Calculated properties

When MoIr [P4/mmm] is calculated with DFT (r2SCAN), the B_0 is 334 GPa.

We ran DFT (r2SCAN) on TiSi2N4 [P-3m1] and found that its E_f is -1.3 eV/atom.

When Li4Cd2P2Se [P-3m1] is calculated with hybrid DFT (HSE06), the calculated energy gap is 2.1 eV.

We ran DFT (r2SCAN) on CsLiCa2Re2O10 [P21] and found that its cell volume per atom is 15 A^3/atom.

When MgTa2N4 [Fd-3m] is calculated with HSEsol, the calculated energy gap is 1.2 eV.

When α-V2O5 is calculated with r2SCAN+U, the B_0 is 64 GPa. Experimentally, it has a bulk modulus of 50 GPa.

When the (110) face of AgInZrSe2S2 [Imma] is calculated with DFT (r2SCAN), the surface energy is 0.4 J m⁻².

When the (110) surface of Ni5Pt3 [P4/mmm] is calculated with DFT (r2SCAN), the E_vac − E_F is 4.7 eV.